{"compound": "Cd1 O1", "system": "2D form, in the unit cell of SnO", "method": "PBEsol", "electron affinity [eV]": 5.00}
{"compound": "SnGeBi4Te8", "system": "sheet", "method": "r2SCAN", "remark": "doubtful", "electron affinity [eV]": 4.91}
{"compound": "InCr3O4Cl4", "system": "sheet", "method": "PBE", "remark": "doubtful", "electron affinity [eV]": 4.54}
{"compound": "S4 Sn1 Zr1", "system": "2D form", "method": "r2SCAN", "electron affinity [eV]": 6.25}
{"compound": "Bi2ScSbSe2Te4", "system": "sheet, +3% biaxial strain in its plane", "method": "PBE", "remark": "doubtful", "electron affinity [eV]": 4.79}
{"compound": "PbHfNP", "system": "sheet, +3% biaxial strain in its plane", "method": "r2SCAN", "remark": "doubtful", "electron affinity [eV]": 4.44}
{"compound": "Bi2 Cd1 Se4", "system": "2D form, in the unit cell of PbBi2Se4", "method": "HSE06+D3(BJ)", "electron affinity [eV]": 4.93}
{"compound": "InSe", "system": "sheet, +3% biaxial strain in its plane", "method": "PBE", "electron affinity [eV]": 4.89}
{"compound": "HgNbSeS2", "system": "sheet", "method": "PBEsol", "electron affinity [eV]": 4.63}
{"compound": "I4 Na1 Sc1", "system": "2D form", "method": "r2SCAN", "electron affinity [eV]": 4.48}
{"compound": "O2 Sn1", "system": "2D form", "method": "HSEsol", "electron affinity [eV]": 5.41}
{"compound": "Br1 I1 Nb1 O1", "system": "2D form, biaxial strain ε_∥ = +0.75%", "method": "LAK", "electron affinity [eV]": 4.62}